DFT results

B1WC gives BaYAuTe3 (P21/m) (on the lattice of BaScAuTe3) a calculated band gap of 0.77 eV.